Calculated properties

| compound | space group | case | functional | remark | surface energy [J m-2] |
|---|---|---|---|---|---|
| KScSeTe | R3m, rhombohedral | (11-20) face, 8.2 Å thick film | AM05 | doubtful: it includes the strain energy of another functional's geometry | 0.39 |